First-principles data

MACE-MPA-0 (machine-learned potential) predicts that MoWVSnS8 (Cm) (remark: doubtful: it includes the strain energy of another functional's geometry) has a mixing enthalpy with respect to Imm2 W<sub>2</sub>VSnS<sub>8</sub> and Imm2 Mo<sub>2</sub>VSnS<sub>8</sub> of 1.099 meV per atom.